## BaAg6F12 (R-3m, rhombohedral), (01-12)-oriented surface, terminated by 2 F (out of AgF2) over Ag (out of AgF2) and 2 F
r²SCAN results
theoretical band gap at the surface: 0.00 eV

## Cd2SnGeP4 (I-4, tetragonal), P vacancy (V_P), growth conditions giving the lowest defect formation energy
r2SCAN with HSE06 band edges results
formation energy (charge +3, Fermi level at VBM): 1.39 eV
formation energy (charge +2, Fermi level at VBM): 1.17 eV
formation energy (charge +1, Fermi level at VBM): 0.95 eV
formation energy (charge 0, Fermi level at VBM): 1.51 eV
formation energy (charge -1, Fermi level at VBM): 2.36 eV

## Sr2Pt3AuGa4 (P-4m2, tetragonal), (001)-oriented surface, terminated by Sr over Pt
r²SCAN results
work function Φ: 2.04 eV

## Ti2O(PO4)2 (P-1, triclinic), Li interstitial (Li_i)
r2SCAN with HSE06 band edges results
remark: further charges may be stable
PL band width W(300 K) for hole capture by the 0 state: 0.76 eV